| Compound | Space group | Functional | Imaginary part of the dielectric constant due to interband transitions at 0.5 eV | Imaginary part of the dielectric constant due to interband transitions at 0.75 eV | Imaginary part of the dielectric constant due to interband transitions at 1 eV | Imaginary part of the dielectric constant due to interband transitions at 1.25 eV | Imaginary part of the dielectric constant due to interband transitions at 1.5 eV | Imaginary part of the dielectric constant due to interband transitions at 2 eV |
|---|---|---|---|---|---|---|---|---|
| AgMgSc | Pnma, #62 | r²SCAN | 96 | 63 | 46 | 32 | 21 | 10 |